Lu3ScHfN4 (space group Cm) by OFR2 (remark: doubtful: it includes the strain energy of another functional's geometry) -> energy of mixing from Sc4HfN4 and Lu4HfN4 in the I4/m structure 9.227 meV/atom